compound & case & functional & remark & total electron-impact ionization cross section Q$_{ion}$(500 eV) [Å²] & total electron-impact ionization cross section Q$_{ion}$(1000 eV) [Å²] \\
\hline
gaseous TeF6 & name: tellurium hexafluoride & binary-encounter-Bethe (BEB) theory on G0W0 levels//ωB97X-D3(BJ) & not checked against measurements & 6.13 & 3.93 \\
gaseous MoF6 & name: molybdenum hexafluoride & binary-encounter-Bethe (BEB) theory on G0W0 levels//ωB97X-D3(BJ) & not checked against measurements & 6.76 & 4.34 \\